- an intermediate of the gas-phase insertion MoO2I2 + SiF2 → MoO2(SiF2I)I, singlet, with both the old and the new bonds: ωB97X-D3(BJ) entropy with respect to the infinitely separated reactants (298 K, 1 bar) -168.0 J/(mol K), Hirshfeld partial charge summed over the first reactant's atoms -0.05 e